InSb at a strain of +0.4% | golden rule with model ε(q) on k·p from HSE with spin-orbit coupling, exact exchange interpolated by composition | log10 of the direct eeh Auger coefficient -25.51 cm⁶/s